Compound & System & Method & Remark & Result \\
\hline
amorphous InGaZnO₄ generated with a cooling rate of 3 K/ps & O atom (neighbours Ga at 1.85 Å (which has 4 O), Ga at 1.88 Å (3 O), In at 2.37 Å (6 O), In at 2.62 Å (6 O); 3.55 Å from the defect) at an O vacancy holding one H (charge 0; as H on metal; the missing O was bonded to 3 Ga; nearest metals Ga at 1.7 Å, Ga at 1.9 Å, Ga at 2.2 Å, Ga at 3.0 Å and Zn at 3.4 Å) & LAK on r²SCAN geometries & a learned potential made the glass; this form is never the stable one in HSE06 & site-projected s spin magnetisation (PAW sphere) 0.006 electrons; p contribution to the atom's net spin in its projector augmented-wave (PAW) sphere 0.063 electrons \\
amorphous oxide with a metal composition of In:Ga:Zn = 4:2:3 & H atom (neighbours Zn at 1.57 Å (which has 3 O), In at 2.16 Å (5 O); nearest O at 2.81 and 2.98 Å) at an O vacancy holding one H (charge 0; as H on metal; the missing O was bonded to 3 In and 1 Zn; nearest metals In at 1.9 Å, In at 2.4 Å, Zn at 2.5 Å, In at 2.6 Å and Zn at 3.6 Å) & r2SCAN & a learned potential made the glass; it may ionize in a larger cell; this form is never the stable one in HSE06 & site-projected s spin magnetisation (PAW sphere) 0.023 electrons \\
amorphous gallium zinc oxide with an atomic Ga:Zn ratio of 1:5 & Zn atom (neighbours O at 1.87, 1.91, 1.95 and 2.31 Å; nearest metal Zn at 2.59 Å; 4.52 Å from the defect) at an O vacancy holding one H (charge 0; as H on metal; the missing O was bonded to 5 Zn; nearest metals Zn at 2.0 Å, Zn at 2.2 Å, Zn at 2.2 Å, Zn at 2.4 Å and Zn at 2.5 Å) & LAK on r²SCAN geometries & a learned potential made the glass; it may ionize in a larger cell; this form is never the stable one in HSE06 & site-projected s spin magnetisation (PAW sphere) 0.004 electrons; p contribution to the atom's net spin in its projector augmented-wave (PAW) sphere 0.003 electrons; d-projected spin population within the atomic PAW sphere 0.001 electrons \\
amorphous gallium zinc oxide with an atomic Ga:Zn ratio of 1:2 & Ga atom (neighbours O at 1.82, 1.83 and 1.86 Å; nearest metal Zn at 2.98 Å; 1.74 Å from the defect) with the most spin in its sphere at an O vacancy (charge +1; the missing O was bonded to 3 Ga and 1 Zn; nearest metals Ga at 1.7 Å, Ga at 1.9 Å, Ga at 2.3 Å, Zn at 2.4 Å and Ga at 3.1 Å) & LAK on r²SCAN geometries & a learned potential made the glass; this form is never the stable one in HSE06 & site-projected s spin magnetisation (PAW sphere) 0.042 electrons; p contribution to the atom's net spin in its projector augmented-wave (PAW) sphere 0.075 electrons; d-projected spin population within the atomic PAW sphere 0.012 electrons \\